| Formula | Space group | System | Theory | Result |
|---|---|---|---|---|
| Ca$_8$As$_2$S$_5$ | P2$_1$/c | - | r2SCAN | volume 25.0 Å3/atom |
| Nb$_3$VO$_{22}$S$_4$ | P1 | - | HSE06 | theoretical band gap in the presence of spin-orbit coupling 2.88 eV |
| VCuO$_4$ | C2/c | - | r2SCANh | ΔE$_f$ -1.58 eV/atom |
| In$_2$FeCdCu$_4$Te$_8$ | P-4 | - | r2SCAN | ΔE$_f$ -0.27 eV/atom |
| Ag$_{14}$Te | P4/nmm | - | r2SCAN+rVV10 | volume 17.8 Å3/atom |
| MoB$_6$O$_{12}$ | R-3 | - | r2SCAN+rVV10 | net magnetization 0.00 μ_B/atom |
| Al$_4$AgNa$_3$O$_8$ | P-4 | - | r2SCAN | bulk modulus 95 GPa |
| Zr$_6$NaC$_3$O$_6$ | P-31m | - | r2SCAN | volumetric mass density 5.03 g/cm³; formation energy with respect to competing phases 140 meV/atom; E$_{coh}$ 7.06 eV/atom; Fermi-level density of states 0.18 per eV per atom |
| AgHgCdGaS4 | Pc | - | r2SCAN | high-frequency dielectric constant ε$_∞$ (r2SCAN) 6.49 |
| Mg4(CN2)3Cl2 | P-3m1 | - | r2SCAN+rVV10 | elastic shear modulus 19 GPa; Young's modulus 50 GPa |
| Hf$_2$GeAs$_3$ | P-4m2 | - | r2SCAN | volumetric mass density 9.74 g/cm³; formation energy with respect to competing phases 20 meV/atom; E$_{coh}$ 4.99 eV/atom; Fermi-level density of states 0.31 per eV per atom |
| SrGeTeO$_6$ | P312 | - | r2SCAN | bulk modulus 112 GPa |
| K3SbO4 | P-1 | (01-1) surface | r2SCAN+rVV10 | ionization energy 3.93 eV |
| Ti4ON | P-3m1 | (01-14) surface | r2SCAN | workfunction 3.52 eV |
| PdW$_2$Ta | P4/nmm | compare: mixture | PBEsol | DFT energy gap at the PBEsol level 0.00 eV |
| Sr12PbBi5PtSc5O36 | P1 | - | r2SCANh | theoretical E$_{gap}$ 1.97 eV |